DFT results

Ge2O8SiSn [C2/m, no. 12] was studied in DFT (LDA), where its lowest zone-center optical phonon frequency (negative if imaginary) equals 158.1 cm-1.

Within DFT-PBE, O4SiSn [C2, no. 5] ((100) plane strained biaxially by +1.5%) is found to have a distance from oxygen to the furthest atom in its first coordination sphere of 1.980 Å and an εzz (z normal to the (100) plane) of -0.682 %.

AlB2GaN4 [Cm, no. 8] ((001) plane strained biaxially by +2.4%) was studied in DFT-PBEsol, where its unit-cell edge length a equals 10.76 Å, its length of lattice vector b equals 2.894 Å, its lattice parameter c equals 4.999 Å, its density equals 4.231 g/cc, its mean distance to the closest neighbouring atom equals 1.681 Å and its shortest bond length from N to its first coordination sphere equals 1.513 Å.

Within DFT (LDA), LiInO2 [I41/amd] (+1% uniaxial strain along [001]) is found to have a strain energy of 0.113 meV/atom and a uniaxial tensile stress (negative in compression) of 0.637 GPa.

Within DFT-PBEsol, GaAl7P8 [Pm] is found to have a static εr of 10.9.

O5VW [I4mm, no. 107] was studied in WC, where its DOS within ~0.2 eV of EF equals 0.301 states/eV per atom.

Within DFT-PBE, Co2FeNi [P3m1, no. 156] is found to have a free-carrier plasma energy in the c direction of 5.063 eV, a ρ0λ averaged over transport directions of 7.767 10⁻¹⁶ Ω m², a resistivity–mean free path product in the basal plane of 7.131 10⁻¹⁶ Ω m² and a ρ0 × λ (∥ c) of 9.453 10⁻¹⁶ Ω m².

Within optB86b-vdW, V2Te3 [R-3] is found to have a total magnetic moment per atom of 0.81 μB/atom.